Simulation summary

Calculations on an O atom (neighbours Ga at 1.87 Å (which has 4 O), Zn at 1.96 Å (4 O), In at 2.17 Å (6 O), Zn at 2.24 Å (5 O)) in amorphous oxide with a metal composition of In:Ga:Zn = 1:3:6 (defect-free, melt-quenched sample 3) with r²SCAN ΔSCF (remark: not checked against measurements; a learned potential made the glass) yield a XPS chemical shift ΔE_b of the O 1s level relative to its mean in the defect-free film of 0.02 eV.
Calculations on the gas-phase dissociative ionization e⁻ + AlMeCl2 → AlCl2 + CH3⁺ + 2 e⁻ with PBE0-D3(BJ)//ωB97X-D3(BJ) (remark: not checked against measurements) yield a thermochemical reaction threshold ΔE(0 K) of 13.42 eV.
Calculations on the Al–O complex (Al_{Zn}–O_{i}) in InGaZnO4 (indium gallium zinc oxide) (space group P2/m) (cation-ordered cell, minimum-energy defect configuration for every charge state) with DD-r²SCAN (remark: not checked against measurements) yield a relaxation volume for q = +1, E_F at the VBM of 9.2 Å³, a ΔV_rel (q = +1, E_F = E_C) of 12.9 Å³, a dE_f/dε_∥ ((001) biaxial strain, tension positive, charge state +1, E_F = E_VBM) of 24 meV/% and a first derivative of the defect formation energy with respect to tensile strain, [100] uniaxial stress, q = +1, Fermi level pinned at the top of the valence band of 26 meV/%.
With HSE06-D3(BJ)//r²SCAN+rVV10, we obtain for a neutral In atom on Ge's site in clean Ge(001) 2×1 (cell cross-section 1.28 nm² parallel to the surface) (remark: r2SCAN+rVV10 missed its lab check) a segregation energy to the first (top) atomic layer from the 9th (negative = energetically favored) of -0.97 eV, a layer-9-to-layer-2 segregation energy, negative values favour segregation of -0.33 eV, an energy of the atom in the third layer between the dimer rows relative to the ninth layer of -0.39 eV, an E_seg, 9th → 4th layer, between dimer rows (negative if favorable) of -0.22 eV, a segregation energy to the 4th atomic layer from the 9th, under a dimer row (negative = energetically favored) of -0.03 eV and a segregation energy from the ninth to the sixth atomic layer, negative if favourable of -0.05 eV.
With HSE06, we obtain for the C–H complex (C_{O}–H_{i}) in m-hafnium dioxide (ground-state configuration in each charge state) (remark: not checked against measurements) a lowest principal value of the elastic dipole tensor for q = -1, E_F = E_VBM (positive = expansive) of 4.8 eV, a second-largest principal value of the elastic dipole tensor P_ij at q = -1 with the Fermi level at the valence band edge (positive sign for expansion) of 7.4 eV and a maximum principal elastic dipole, charge -1, E_F − E_VBM = 0 (positive for expansion) of 11.7 eV.
With ωB97X-D3(BJ), we obtain for the reactant complex (RC) for the addition reaction MoO2I2 + H2O → MoO(OH)2I2 in the gas phase (singlet state) a ΔS(298 K, 1 bar) relative to separated reactants of -135.1 J/(mol K) and a Σq_Hirshfeld (atoms of reactant 1) of -0.13 e.
Calculations on the reaction HfCp(NMe2)3 → C11H22HfN3* + H* (by C-H scission; HfCp(NMe2)3 = (cyclopentadienyl)tris(dimethylamido)hafnium) at a full inhibitor layer of 1-hexyne (bound by BuCCH → C6H9* + ½ H2; 5.4 per nm²) on clean (110) surface of tungsten (cell footprint 1.48 nm²) with r²SCAN+rVV10 (remark: not checked against measurements; from a constrained structure, not a true saddle) yield a ΔE‡ relative to the separated reactants of 4.52 eV, an activation barrier relative to the adsorbed state of 5.16 eV and an inhibitor-induced shift in transition-state energy (inhibited minus uninhibited surface, each at its best site) of 7.73 eV.
Calculations on a two-atom system of uncharged Rb and Te in free space (lowest potential curve found, separated-atom asymptote set to zero) with scalar-relativistic PBE0 (remark: not checked against measurements) yield an interatomic potential at 2.2 Å of 2.036 eV, an interatomic potential at 2.4 Å of -0.092 eV and an interatomic potential at 2.6 Å of -1.207 eV.
Calculations on CH3CH(CH2)CH3* on Al-terminated θ-CuAl2(001) with rev-vdW-DF2 (remark: this method missed its lab check) yield a formation energy w.r.t. CH4(g) + H2(g) of 1.97 eV.
Calculations on an O atom (bonded to 1 In and 4 Zn; 2.58 Å from the defect) at an O vacancy holding one H (charge -1; as H on metal; the missing O was bonded to 2 In and 2 Zn; nearest metals Zn at 1.8 Å, In at 2.0 Å, In at 2.3 Å, Zn at 2.4 Å and Zn at 3.3 Å) in amorphous In-Zn oxide (In:Zn = 1:3) with LAK on r²SCAN geometries (remark: such values missed their lab check; a learned potential made the glass; it may ionize in a larger cell; metals trap two of the electrons, and in HSE06 such forms are almost never as stable as charge +1) yield a ¹⁷O QCC (C_Q) of -1.82 MHz.
Calculations on the Si–Si cleavage step in silicon wet etching by aqueous OH⁻ with N(CH3)4⁺ (cluster model Si(SiH3)2(OH)-SiH3) (3 more waters included explicitly, 1 mol dm⁻³ etchant with its components already associated, proceeds associatively) with B3LYP-D4/C-PCM (remark: this method missed its lab check) yield a Gibbs free energy at 25 °C of the upper point relative to the lower point (points taken from the ωB97M-V barrier) of 63.4 kJ mol⁻¹.
Calculations on one Ar atom in hydrogen-free silicon oxycarbide glass with 9 atomic percent carbon (simulated as Si42C10O64) (one amorphous cell, at its Si12C1O11 ring bottleneck, nearest atom 2.79 Å from the center in the gas-free matrix, minimum penetrant–matrix distance Ar–O 2.88 Å) with transition-state theory on r²SCAN+rVV10 (remark: not checked against measurements; the glass is a bond-switching model; the top is approximate, as no saddle converged; uncertain by an order of magnitude or more; a real film may be far more permeable) yield a log10 of that cell's dilute-gas permeability in mol/(m s Pa) at 200 °C of -13.5, a log10 of that cell's dilute-gas permeability in mol/(m s Pa) at 400 °C of -13.5 and a log10 of that cell's dilute-gas permeability in mol/(m s Pa) at 900 °C of -13.5.
With HSE06, we obtain for half-Heusler SnAuMg (crystal structure from r2SCAN) a Sharvin conductance per unit area through the (001) plane of 0.629 ×10¹⁵ S/m², a Sharvin conductance per unit area through the (110) plane of 0.616 ×10¹⁵ S/m² and a Sharvin conductance per unit area through the (111) plane of 0.641 ×10¹⁵ S/m².
Calculations on the reaction HfH2* + F* + SiH4(g) → HfH3* + SiH3F(g) at a top Hf atom (originally bonded to 6 F) on (100) facet of HfF4 (simulation cell with a 1.52 nm² cross-section parallel to the surface) with ωB97M-V//r²SCAN+rVV10 (remark: not checked against measurements) yield a ΔE of ligand uptake of 1.06 eV.
Calculations on the reaction SiCl3* → SiCl2* + Cl* (decomposition of an adsorbed fragment; the group's Cl moves to a surface Ge atom that is two bonds from its site, and its Si atom bonds to a surface Ge atom that is two bonds from its site) at the two atoms of one dimer (Ge-SiCl3 and Ge-Cl) on otherwise bare Si(001)-2×1 with a single-atomic-layer Ge termination (cell cross-section 2.36 nm² parallel to the surface) with rev-vdW-DF2//r²SCAN+rVV10 (remark: not checked against measurements) yield a reaction energy for forming the product at the most favorable site found of 0.10 eV.
With HSE06 on r²SCAN geometries, we obtain for an In atom (bonded to 5 O; 3.55 Å from the defect) at an O vacancy holding one H (charge +1; as H on metal; the missing O was bonded to 2 In and 1 Zn; nearest metals In at 1.9 Å, In at 2.2 Å, Zn at 3.0 Å, Ga at 3.2 Å and In at 3.7 Å) in amorphous oxide with a metal composition of In:Ga:Zn = 3:1:1 (remark: such values missed their lab check, which had only other elements; a learned potential made the glass; includes a lasting rearrangement of the glass) an indium-115 quadrupolar coupling C_Q of 329 MHz.
With rev-vdW-DF2, we obtain for an ordered monolayer of the silanetriol C11H24O3Si (O-H* + R-Si(OH)3 → O-Si(OH)2R* + H2O, R = undec-10-enyl) on α-cristobalite SiO2(101) with 4.9 single silanols per nm² (2.45 molecules per nm², 1 per cell) (remark: the silanes aren't cross-linked) a N_gauche in the tails of 0 per cell, a mean molecule–substrate bond count of 1 per molecule and a length of the bond between the molecule's silicon atom and the surface oxygen atom of 1.66 Å.
With r²SCAN, we obtain for V_O–F complex near the a-HfO2/a-InGaZn4O7 interface (z = 0.9 Å into amorphous InGaZn4O7, with z = 0 at interface 2) (remark: one site in one model; not checked against measurements) a DFT reaction energy of passivation against F2 molecules, E_F at mid-gap in amorphous InGaZn4O7 (negative values exothermic) of -5.07 eV and a passivation reaction energy with HF as source and 1/2 H2 as by-product, E_F at mid-gap of amorphous InGaZn4O7 (negative if exothermic) of -2.25 eV.
Calculations on the gas-phase reaction AlMe2(OEt) → AlMe2 + OEt with a collision-limit estimate on PBE0-D3(BJ) (remark: not checked against measurements) yield an upper-limit estimate of log10(k_∞ / s⁻¹) at T = 200 °C of -31.5, an upper-limit estimate of log10(k_∞ / s⁻¹) at T = 300 °C of -22.6 and an upper-limit estimate of log10(k_∞ / s⁻¹) at T = 400 °C of -16.4.
With r²SCAN, we obtain for an In atom (neighbours O at 2.11, 2.13, 2.15, 2.20 and 2.34 Å; nearest metal Ga at 2.96 Å; 2.34 Å from the defect) at an O vacancy (charge +1; the missing O was bonded to 4 In; nearest metals In at 1.9 Å, In at 2.3 Å, In at 2.5 Å, In at 2.7 Å and In at 3.6 Å) in amorphous oxide with a metal composition of In:Ga:Zn = 2:1:1 (remark: a learned potential made the glass; this form is never the stable one in HSE06) a l = 0 component of the spin population in the atom's PAW augmentation sphere of 0.011 electrons, a p-electron spin moment of the atom within its PAW sphere of 0.014 electrons and a local d spin magnetization in the PAW sphere of 0.006 electrons.
With transition-state theory on rev-vdW-DF2//r²SCAN+rVV10, we obtain for the reaction Ru(tmm)(CO)3 → Ru(tmm)(CO)2* + CO (Ru(tmm)(CO)3 = tricarbonyl(trimethylenemethane)ruthenium) at a full inhibitor layer of aniline (bound by aniline + OH* → C6H6N* + H2O; 4.5 per nm²) on amorphous Al2O3 with 7.2×10¹⁴ OH/cm² (1.11 nm² periodic slab, gas held at 10 Pa) (remark: not checked against measurements; a surface atom is drawn up, over an unknown barrier; from a constrained structure, not a true saddle; one patch of a glass that a learned potential made; the final products' energy is unknown; the slab has a lower form; with estimated vibrations) a log10 of the net rate per site in s⁻¹ at 150 °C, ignoring competing reactions of -74.6, a log10 of the net rate per site in s⁻¹ at 250 °C, ignoring competing reactions of -60.4 and a log10 of the net rate per site in s⁻¹ at 350 °C, ignoring competing reactions of -50.8.
With B3LYP-D4/C-PCM, we obtain for the first intermediate in the aqueous cleavage of the Si-H bond of SiH-H on an edge of a ten-atom cage cut from silicon and capped with H, as on a (100) face (a cluster model of silicon) by OH⁻ (3 further explicit waters, etchant at 1 mol/L, associative path; at this point: adduct) a Si-H bond distance (bond to the leaving group) of 1.484 Å, an internuclear separation R(Si–O) of the new bond of 1.767 Å and an angle of the new bond relative to the bond to the leaving group of 100 degrees.
Calculations on the etch step (*N)2(*NH)SiF + H2(g) → (*N)2SiHF···*NH2 (H2 adding across the Si-N back bond (to *NH)) on (0001) surface of β-Si3N4 with 6.0 NH2 nm⁻² and 6.0 NH nm⁻² (simulation cell with a 1.50 nm² cross-section parallel to the surface) with r²SCAN+rVV10 (remark: not checked against measurements) yield an adsorption energy E_ads prior to reaction, with negative values for exothermic adsorption of -0.03 eV and a reaction energy ΔE_r from the isolated reactants to the product of 1.73 eV.
Calculations on Mo(NH3)(PF3) adsorbed on the Mo/N-terminated (001) surface of β-Mo2N with r²SCAN+rVV10//rev-vdW-DF2 (remark: the same calculation in rev-vdW-DF2 missed its lab check; some starts fell apart, so it may be short-lived) yield a ΔE_f (vs. Mo(s), HF(g), PH3(g), NH3(g), H2(g)) of -2.42 eV.